Calculated properties

Formula, Symmetry, Case, Theory, Result
(110) SrBiBS₄ surface, C2/m, film thickness 11.2 Å, DFT-r2SCAN, electron affinity 3.34 eV
(100) Mg₃SnSe₄ surface, I4̄2m, film thickness 6.1 Å, DFT-r2SCAN, mean distance to the nearest neighbour 2.570 Å; distance between the film's outermost nuclei 4.117 Å; shortest distance between two atoms 2.541 Å
Co₇Pt₆, R3̄m, -, MEAM (force field), elastic constant C11 638.1 GPa; elastic constant C12 -212.7 GPa; elastic constant C13 79.53 GPa; elastic constant C33 531.1 GPa; elastic constant C44 -1906 GPa
NiCu₃, I4/mmm, "V_Ni× center, 32-atom supercell", DFT-r2SCAN, density of states within about 0.4 eV of the Fermi level 0.516 states/eV per atom